Computed values

Formula; Functional; Remark; Activation energy from the adsorbed reactant [eV]
cyclo[C(C(C)(CH₂))CHCHCCHCH]* → cyclo[C(C(C)(CH))CHCHCCHCH]* + H* on Ru(10-11); optB88-vdW//rev-vdW-DF2; the same calculation in rev-vdW-DF2 missed its lab check; 0.87
the reaction SiOH* → OH* + Si* on Mo(111); RPBE//rev-vdW-DF2; -; 0.18